Relaxed structures from a DFT study of Si2H6 adsorbed on Si-terminated Mo3Si(110) precovered with 8.9 Cl per nm²

They can include metastable forms and reference structures, such as a clean host or a free molecule. Learned potentials proposed many of the starting structures, and made any amorphous part.

A slab (Cl12H6Mo48Si26), relaxed in rev-vdW-DF2 with the first 32 atoms held:
92
Lattice="11.9807 0 0 -3.9936 11.2955 0 0 0 27.5" pbc="T T F"
Si 5.99 0 6
Si 9.984 1.412 6
Si 1.997 2.824 6
Si 5.99 4.236 6
Si -1.997 5.648 6
Si 1.997 7.06 6
Si 5.99 8.472 6
Si -1.997 9.884 6
Mo 0.499 0.706 6.865
Mo 3.494 0.706 6.865
Mo -0.499 3.53 6.865
Mo 8.486 3.53 6.865
Mo 4.493 6.354 6.865
Mo 7.488 6.354 6.865
Mo 0.499 9.178 6.865
Mo 3.494 9.178 6.865
Mo 7.987 0.706 7.729
Mo 5.99 2.118 7.729
Mo 3.994 3.53 7.729
Mo 1.997 4.942 7.729
Mo 0 6.354 7.729
Mo -1.997 7.766 7.729
Mo 7.987 9.178 7.729
Mo 5.99 10.589 7.729
Mo 1.498 2.118 8.594
Mo 10.483 2.118 8.594
Mo 6.489 4.942 8.594
Mo 9.485 4.942 8.594
Mo 2.496 7.766 8.594
Mo 5.491 7.766 8.594
Mo -1.498 10.589 8.594
Mo 1.498 10.589 8.594
Si 3.971 1.433 9.405
Si 7.977 2.82 9.447
Si 0.023 4.223 9.448
Si 3.982 5.622 9.417
Si 7.964 7.081 9.405
Si -0.01 8.468 9.447
Si 4.017 9.871 9.45
Si 7.975 11.27 9.417
Mo 6.536 0.746 10.313
Mo 9.446 0.654 10.333
Mo 5.428 3.445 10.343
Mo 1.458 6.302 10.333
Mo -1.452 6.395 10.312
Mo -2.561 9.092 10.344
Mo 2.543 3.608 10.443
Mo 6.535 9.255 10.444
Mo 1.977 0.682 11.086
Mo -0.041 2.087 11.127
Mo 9.986 3.534 11.133
Mo 8.021 4.952 11.083
Mo 5.971 6.33 11.087
Mo 3.953 7.735 11.128
Mo 1.999 9.182 11.133
Mo 0.034 10.6 11.083
Mo 4.384 1.859 12.008
Mo 7.552 2.159 12.038
Mo 0.381 4.881 12.049
Mo 8.375 7.506 12.01
Mo -0.437 7.808 12.037
Mo 4.376 10.532 12.054
Mo 3.685 5.199 12.157
Mo 7.675 10.847 12.155
Si 6.065 4.261 12.637
Si -1.922 9.911 12.637
Si 1.926 2.729 12.749
Si 9.929 1.466 12.846
Si 1.941 7.113 12.843
Si 5.916 8.379 12.755
Si 6.011 0.004 12.861
Si -1.977 5.652 12.858
Cl 3.341 1.871 14.304
Cl 0.821 3.859 14.328
Cl 7.322 7.509 14.308
Cl 4.806 9.497 14.338
Cl 6.846 3.354 14.405
Cl -1.149 9.004 14.406
Cl 3.933 5.099 14.493
Cl 7.92 10.736 14.488
Cl 9.892 1.865 14.904
Cl 9.813 5.391 14.935
Cl 1.882 7.496 14.901
Cl 1.821 11.038 14.938
H 1.013 1.524 16.473
H 0.497 5.207 17.127
H 2.835 2.531 17.715
Si 1.379 2.195 17.757
H -1.351 3.835 17.898
Si 0.1 4.134 18.087
H 1.144 1.23 18.873
H 0.306 4.641 19.477

A slab (Cl12H6Mo48Si26), relaxed in rev-vdW-DF2 with the first 32 atoms held:
92
Lattice="11.9807 0 0 -3.9936 11.2955 0 0 0 27.5" pbc="T T F"
Si 5.99 0 6
Si 9.984 1.412 6
Si 1.997 2.824 6
Si 5.99 4.236 6
Si -1.997 5.648 6
Si 1.997 7.06 6
Si 5.99 8.472 6
Si -1.997 9.884 6
Mo 0.499 0.706 6.865
Mo 3.494 0.706 6.865
Mo -0.499 3.53 6.865
Mo 8.486 3.53 6.865
Mo 4.493 6.354 6.865
Mo 7.488 6.354 6.865
Mo 0.499 9.178 6.865
Mo 3.494 9.178 6.865
Mo 7.987 0.706 7.729
Mo 5.99 2.118 7.729
Mo 3.994 3.53 7.729
Mo 1.997 4.942 7.729
Mo 0 6.354 7.729
Mo -1.997 7.766 7.729
Mo 7.987 9.178 7.729
Mo 5.99 10.589 7.729
Mo 1.498 2.118 8.594
Mo 10.483 2.118 8.594
Mo 6.489 4.942 8.594
Mo 9.485 4.942 8.594
Mo 2.496 7.766 8.594
Mo 5.491 7.766 8.594
Mo -1.498 10.589 8.594
Mo 1.498 10.589 8.594
Si 4.017 1.4 9.448
Si 7.976 2.798 9.417
Si -0.022 4.258 9.405
Si 3.983 5.644 9.447
Si 8.011 7.048 9.448
Si -0.011 8.446 9.417
Si 3.971 9.905 9.405
Si 7.977 11.292 9.447
Mo 9.42 0.62 10.344
Mo 5.452 3.477 10.333
Mo 2.543 3.571 10.313
Mo 1.433 6.268 10.344
Mo -2.535 9.126 10.333
Mo 6.535 9.218 10.312
Mo 6.536 0.784 10.444
Mo -1.451 6.433 10.443
Mo 1.999 0.711 11.133
Mo 0.035 2.129 11.083
Mo 9.965 3.508 11.086
Mo 7.947 4.912 11.128
Mo 5.992 6.358 11.133
Mo 4.028 7.776 11.083
Mo 1.978 9.155 11.087
Mo -0.04 10.56 11.128
Mo 0.387 4.684 12.011
Mo 3.557 4.985 12.036
Mo 8.368 7.705 12.05
Mo 4.379 10.328 12.011
Mo 7.551 10.632 12.036
Mo 4.376 2.056 12.052
Mo 7.678 2.376 12.156
Mo -0.309 8.024 12.156
Si 10.059 1.441 12.632
Si 2.072 7.087 12.637
Si 5.935 4.288 12.842
Si 9.909 5.558 12.752
Si -2.051 9.938 12.843
Si 1.924 11.204 12.755
Si 2.018 2.829 12.858
Si 6.009 8.473 12.858
Cl 4.813 1.031 14.339
Cl -0.669 4.688 14.312
Cl 8.807 6.698 14.33
Cl 3.336 10.339 14.311
Cl 10.836 0.501 14.386
Cl 2.847 6.177 14.405
Cl 7.937 2.273 14.493
Cl -0.059 7.921 14.491
Cl 1.825 2.569 14.935
Cl 5.882 4.677 14.899
Cl 5.822 8.215 14.937
Cl -2.103 10.327 14.9
H 8.563 4.713 16.522
H -0.606 2.286 16.816
H 9.282 1.383 17.645
Si 9.373 4.571 17.767
H -1.538 5.616 17.76
Si 10.324 2.431 17.868
H 8.482 4.805 18.942
H 10.956 2.202 19.201

A slab (Cl12H6Mo48Si26), relaxed in rev-vdW-DF2 with the first 32 atoms held:
92
Lattice="11.9807 0 0 -3.9936 11.2955 0 0 0 27.5" pbc="T T F"
Si 5.99 0 6
Si 9.984 1.412 6
Si 1.997 2.824 6
Si 5.99 4.236 6
Si -1.997 5.648 6
Si 1.997 7.06 6
Si 5.99 8.472 6
Si -1.997 9.884 6
Mo 0.499 0.706 6.865
Mo 3.494 0.706 6.865
Mo -0.499 3.53 6.865
Mo 8.486 3.53 6.865
Mo 4.493 6.354 6.865
Mo 7.488 6.354 6.865
Mo 0.499 9.178 6.865
Mo 3.494 9.178 6.865
Mo 7.987 0.706 7.729
Mo 5.99 2.118 7.729
Mo 3.994 3.53 7.729
Mo 1.997 4.942 7.729
Mo 0 6.354 7.729
Mo -1.997 7.766 7.729
Mo 7.987 9.178 7.729
Mo 5.99 10.589 7.729
Mo 1.498 2.118 8.594
Mo 10.483 2.118 8.594
Mo 6.489 4.942 8.594
Mo 9.485 4.942 8.594
Mo 2.496 7.766 8.594
Mo 5.491 7.766 8.594
Mo -1.498 10.589 8.594
Mo 1.498 10.589 8.594
Si 4.002 1.419 9.428
Si 0.028 4.251 9.419
Si 4.013 5.628 9.421
Si -0.025 8.48 9.431
Si 4.003 9.895 9.409
Si 7.971 11.284 9.432
Si 7.98 2.836 9.469
Si 7.986 7.075 9.452
Mo 6.518 0.762 10.314
Mo 2.579 3.579 10.303
Mo 1.461 6.297 10.309
Mo -1.453 6.436 10.314
Mo 9.439 0.67 10.373
Mo 5.449 3.434 10.361
Mo -2.588 9.165 10.43
Mo 6.525 9.268 10.383
Mo 1.957 0.712 11.077
Mo -0.019 2.132 11.079
Mo 10.002 3.616 11.102
Mo 8.037 4.963 11.142
Mo 5.967 6.357 11.107
Mo 3.959 7.74 11.084
Mo 2.006 9.179 11.102
Mo 0.016 10.585 11.083
Mo 0.463 4.838 12.026
Mo -0.328 7.861 12.017
Mo 4.418 10.435 12.017
Mo 3.604 5.063 12.136
Mo 7.42 10.861 12.141
Mo 4.233 1.73 12.234
Mo 7.551 2.152 12.201
Mo 8.327 7.702 12.192
Si 1.98 2.837 12.645
Si 5.723 3.809 12.789
Si -1.744 5.735 12.84
Si 1.995 7.025 12.838
Si 5.79 8.35 12.751
Si -1.869 9.889 12.772
Si 2.037 11.225 12.782
Si 10.032 1.818 12.87
Cl 7.223 5.723 13.35
H 7.914 1.686 13.881
H 3.253 5.344 13.883
Cl 5.815 10.793 14.049
Cl -2.986 11.204 14.164
Cl -0.577 8.992 14.31
Cl 1.082 3.719 14.412
Cl 3.868 1.295 14.546
Cl 8.419 8.229 14.516
Si 6.919 2.875 14.626
Si 4.496 4.553 14.658
Cl 5.241 7.969 14.744
Cl 2.393 10.576 14.768
Cl 10.334 2.289 14.92
Cl -1.883 5.533 14.924
Cl 1.981 7.21 14.962
H 7.804 3.863 15.298
H 3.718 3.646 15.525
H 5.196 5.589 15.45
H 6.224 1.998 15.598

A slab (Cl12H6Mo48Si26), relaxed in rev-vdW-DF2 with the first 32 atoms held:
92
Lattice="11.9807 0 0 -3.9936 11.2955 0 0 0 27.5" pbc="T T F"
Si 5.99 0 6
Si 9.984 1.412 6
Si 1.997 2.824 6
Si 5.99 4.236 6
Si -1.997 5.648 6
Si 1.997 7.06 6
Si 5.99 8.472 6
Si -1.997 9.884 6
Mo 0.499 0.706 6.865
Mo 3.494 0.706 6.865
Mo -0.499 3.53 6.865
Mo 8.486 3.53 6.865
Mo 4.493 6.354 6.865
Mo 7.488 6.354 6.865
Mo 0.499 9.178 6.865
Mo 3.494 9.178 6.865
Mo 7.987 0.706 7.729
Mo 5.99 2.118 7.729
Mo 3.994 3.53 7.729
Mo 1.997 4.942 7.729
Mo 0 6.354 7.729
Mo -1.997 7.766 7.729
Mo 7.987 9.178 7.729
Mo 5.99 10.589 7.729
Mo 1.498 2.118 8.594
Mo 10.483 2.118 8.594
Mo 6.489 4.942 8.594
Mo 9.485 4.942 8.594
Mo 2.496 7.766 8.594
Mo 5.491 7.766 8.594
Mo -1.498 10.589 8.594
Mo 1.498 10.589 8.594
Si 4.005 1.438 9.417
Si 7.964 2.836 9.449
Si 0.01 4.239 9.447
Si 4.017 5.626 9.405
Si 7.998 7.086 9.418
Si -0.023 8.484 9.45
Si 4.004 9.888 9.447
Si -3.971 11.273 9.405
Mo 9.438 0.665 10.313
Mo 6.529 0.758 10.334
Mo 2.561 3.616 10.344
Mo 1.452 6.313 10.311
Mo -1.459 6.405 10.332
Mo 6.554 9.263 10.344
Mo 5.445 3.452 10.444
Mo -2.542 9.099 10.444
Mo 2.016 0.728 11.085
Mo -0.036 2.107 11.081
Mo 9.982 3.526 11.133
Mo 8.027 4.972 11.128
Mo 6.01 6.376 11.088
Mo 3.96 7.755 11.083
Mo 1.996 9.174 11.132
Mo 0.041 10.619 11.126
Mo 0.437 4.904 12.037
Mo 3.605 5.202 12.011
Mo 4.43 10.547 12.037
Mo 7.598 10.851 12.011
Mo 7.605 2.179 12.053
Mo -0.383 7.819 12.053
Mo 4.303 1.859 12.155
Mo 8.299 7.507 12.158
Si 1.923 2.794 12.632
Si 5.916 8.444 12.636
Si 6.062 4.327 12.755
Si -1.941 5.595 12.845
Si -1.927 9.979 12.752
Si 2.052 11.241 12.844
Si 9.963 1.409 12.861
Si 1.977 7.057 12.857
Cl 7.166 3.205 14.339
Cl 4.647 5.189 14.311
Cl -0.815 8.869 14.331
Cl -3.336 10.845 14.31
Cl 1.136 3.704 14.392
Cl 5.142 9.355 14.404
Cl 4.043 1.958 14.491
Cl 8.055 7.609 14.493
Cl 10.156 1.67 14.938
Cl 10.082 5.188 14.9
Cl 2.181 7.332 14.934
Cl 2.102 10.854 14.902
H -0.627 7.366 16.902
H 2.211 4.844 17.148
H 0.016 3.904 17.569
Si 1.031 4.885 18.063
Si 0.113 7.042 18.157
H 1.192 8.056 18.354
H -0.84 7.133 19.304
H 1.476 4.46 19.424

A slab (Cl12H6Mo48Si26), relaxed in rev-vdW-DF2 with the first 32 atoms held:
92
Lattice="11.9807 0 0 -3.9936 11.2955 0 0 0 27.5" pbc="T T F"
Si 5.99 0 6
Si 9.984 1.412 6
Si 1.997 2.824 6
Si 5.99 4.236 6
Si -1.997 5.648 6
Si 1.997 7.06 6
Si 5.99 8.472 6
Si -1.997 9.884 6
Mo 0.499 0.706 6.865
Mo 3.494 0.706 6.865
Mo -0.499 3.53 6.865
Mo 8.486 3.53 6.865
Mo 4.493 6.354 6.865
Mo 7.488 6.354 6.865
Mo 0.499 9.178 6.865
Mo 3.494 9.178 6.865
Mo 7.987 0.706 7.729
Mo 5.99 2.118 7.729
Mo 3.994 3.53 7.729
Mo 1.997 4.942 7.729
Mo 0 6.354 7.729
Mo -1.997 7.766 7.729
Mo 7.987 9.178 7.729
Mo 5.99 10.589 7.729
Mo 1.498 2.118 8.594
Mo 10.483 2.118 8.594
Mo 6.489 4.942 8.594
Mo 9.485 4.942 8.594
Mo 2.496 7.766 8.594
Mo 5.491 7.766 8.594
Mo -1.498 10.589 8.594
Mo 1.498 10.589 8.594
Si 4.007 1.423 9.429
Si 0.013 4.271 9.432
Si 3.997 5.676 9.444
Si 0.033 8.467 9.414
Si 3.981 9.87 9.441
Si 7.964 11.286 9.416
Si 7.985 2.832 9.457
Si 7.987 7.046 9.462
Mo 9.394 0.639 10.301
Mo 6.558 0.779 10.321
Mo 5.456 3.462 10.328
Mo 2.536 3.622 10.289
Mo -1.438 6.404 10.296
Mo -2.528 9.114 10.303
Mo 6.541 9.223 10.311
Mo 1.475 6.327 10.427
Mo 2.001 0.692 11.072
Mo 0.028 2.117 11.056
Mo 9.967 3.489 11.143
Mo 2.016 9.238 11.132
Mo -0.024 10.587 11.097
Mo 7.949 4.921 11.19
Mo 5.991 6.345 11.174
Mo 4.058 7.794 11.163
Mo 4.381 2.038 12.019
Mo 3.567 5.083 12.043
Mo -0.389 7.965 12.015
Mo 7.647 10.685 12.005
Mo 8.421 7.688 12.055
Mo 0.276 4.672 12.193
Mo 4.481 10.493 12.235
Mo 7.601 2.089 12.378
Si 10.131 1.334 12.626
Si 1.985 2.818 12.651
Si -1.855 5.946 12.738
Si 5.811 0.105 12.75
Si -2.007 9.867 12.82
Si 5.792 4.166 12.86
Si 6.187 8.54 12.874
Si 1.678 6.644 12.961
Cl 3.124 8.68 13.362
Cl 8.774 4.015 13.471
H 5.05 10.602 13.955
H 7.111 1.933 14.092
Cl 11.468 0.571 14.306
Cl 0.392 7.729 14.449
Si 8.255 0.706 14.512
Cl 2.924 2.242 14.477
Cl 3.127 5.782 14.453
Cl 9.043 6.835 14.469
Cl 0.079 4.38 14.58
Cl 1.103 10.955 14.684
Cl 6.043 4.46 14.947
Cl 5.918 8.182 14.949
Cl -1.972 10.06 14.921
H 3.293 11.254 15.355
H 10.363 2.783 16.015
Si 9.367 1.725 16.325
H 9.96 0.63 17.145
H 8.197 2.313 17.051

A slab (Cl12Mo48Si24), relaxed in rev-vdW-DF2 with the first 32 atoms held:
84
Lattice="11.9807 0 0 -3.9936 11.2955 0 0 0 27.5" pbc="T T F"
Si 5.99 0 6
Si 9.984 1.412 6
Si 1.997 2.824 6
Si 5.99 4.236 6
Si -1.997 5.648 6
Si 1.997 7.06 6
Si 5.99 8.472 6
Si -1.997 9.884 6
Mo 0.499 0.706 6.865
Mo 3.494 0.706 6.865
Mo -0.499 3.53 6.865
Mo 8.486 3.53 6.865
Mo 4.493 6.354 6.865
Mo 7.488 6.354 6.865
Mo 0.499 9.178 6.865
Mo 3.494 9.178 6.865
Mo 7.987 0.706 7.729
Mo 5.99 2.118 7.729
Mo 3.994 3.53 7.729
Mo 1.997 4.942 7.729
Mo 0 6.354 7.729
Mo -1.997 7.766 7.729
Mo 7.987 9.178 7.729
Mo 5.99 10.589 7.729
Mo 1.498 2.118 8.594
Mo 10.483 2.118 8.594
Mo 6.489 4.942 8.594
Mo 9.485 4.942 8.594
Mo 2.496 7.766 8.594
Mo 5.491 7.766 8.594
Mo -1.498 10.589 8.594
Mo 1.498 10.589 8.594
Si 4.017 1.4 9.448
Si 7.976 2.799 9.417
Si -0.022 4.258 9.405
Si 3.983 5.644 9.447
Si 8.011 7.048 9.448
Si -0.012 8.446 9.417
Si 3.971 9.906 9.405
Si 7.977 11.292 9.447
Mo 9.42 0.621 10.344
Mo 5.452 3.478 10.333
Mo 2.542 3.571 10.312
Mo 1.433 6.268 10.344
Mo -2.535 9.125 10.334
Mo 6.536 9.219 10.312
Mo 6.536 0.784 10.444
Mo -1.451 6.432 10.443
Mo 1.999 0.71 11.132
Mo 0.035 2.129 11.083
Mo 9.964 3.507 11.087
Mo 7.946 4.912 11.127
Mo 5.992 6.359 11.132
Mo 4.028 7.777 11.083
Mo 1.978 9.155 11.086
Mo -0.04 10.559 11.127
Mo 0.388 4.683 12.01
Mo 3.556 4.984 12.037
Mo 4.382 10.331 12.01
Mo 7.551 10.632 12.037
Mo 4.374 2.057 12.052
Mo 8.369 7.704 12.052
Mo 7.677 2.377 12.155
Mo -0.309 8.024 12.155
Si 10.058 1.44 12.636
Si 2.072 7.087 12.636
Si 5.935 4.291 12.842
Si 9.91 5.556 12.753
Si -2.052 9.937 12.842
Si 1.922 11.205 12.754
Si 2.016 2.828 12.859
Si 6.011 8.477 12.859
Cl 4.809 1.032 14.337
Cl -0.661 4.691 14.308
Cl 8.803 6.677 14.337
Cl 3.33 10.338 14.307
Cl 10.836 0.533 14.403
Cl 2.849 6.177 14.403
Cl 7.929 2.276 14.489
Cl -0.055 7.925 14.49
Cl 1.823 2.567 14.936
Cl 5.886 4.68 14.898
Cl 5.818 8.216 14.936
Cl -2.103 10.326 14.899
